Computed values

amorphous InGaZnO4 of low density (5.53 g/cm³), In atom (bonded to 6 O; to 5 O without the defect; 2.70 Å from the defect) at interstitial H (charge -1; as a hydroxyl; nearest metals In at 2.5 Å, In at 2.7 Å, Zn at 2.7 Å, In at 2.7 Å and In at 2.9 Å); r2SCAN meta-GGA (remark: such values missed their lab check, which had only other elements; a learned potential made the glass; metals trap two of the electrons, and in HSE06 such forms are almost never as stable as charge +1; includes a lasting rearrangement of the glass); ¹¹⁵In quadrupole coupling C_Q (eQV_zz/h): -200 MHz; EFG tensor asymmetry: 0.84